crystal & symmetry & theory & incompressibility [GPa] \\
\hline
Zr₅O₂N₅ & Cm & r2SCAN meta-GGA & 236 \\
La2Mg5Ag5 & Pmmm & r2SCAN meta-GGA & 59 \\
Ba₈Rh₃Ag & R3̄m & r2SCAN+rVV10 & 12 \\
MgAu₅Al & P4/mmm & r2SCAN meta-GGA & 122 \\
monoclinic CoV₂O₆ & - & r2SCAN+U & 60 \\
La₄Ir₂Sn₃Ge₂ & C2/m & r2SCAN meta-GGA & 74 \\
Sc₂Pt₂GaAl₃ & Cm & r2SCAN meta-GGA & 125 \\
Mg2GaAl3 & R-3m & r2SCAN meta-GGA & 68 \\
Ag₇NiF₁₂ & R3̄ & r2SCAN+U & 23 \\
Ca₂RuO₄ & I4/mmm & r2SCAN meta-GGA & 161 \\
Sr2AgSb & Fm-3m & r2SCAN+rVV10 & 38 \\
Cu₆AuZn₅ & Immm & r2SCAN meta-GGA & 140 \\